First-principles data

α-cristobalite SiO2(101) with 4.9 single silanols per nm², gain peak (mostly the antisymmetric deformation of CH3 bonded to Mo) in the infrared difference spectrum (after less before, reacting groups only, field normal to the surface, 20 cm-1 line width) of the step O-MoCl4* + AlMe3 → O-MoMeCl3* + AlMe2Cl (earlier: MoCl5 binds at O-H and loses Cl as HCl), 1.6 nm² cell
functional: r²SCAN+rVV10
remark: not checked against measurements; the product may have lower forms
IR intensity increase ΔI per cell, as one line of the same peak height: 3.5 km/mol